| Crystal | Space group | Method | Enthalpy of formation [eV/atom] |
|---|---|---|---|
| gamma-silver sulfide iodide | - | r2SCAN+rVV10 | -0.2 |
| MgCuSn | P4/nmm | r2SCAN meta-GGA | -0.1 |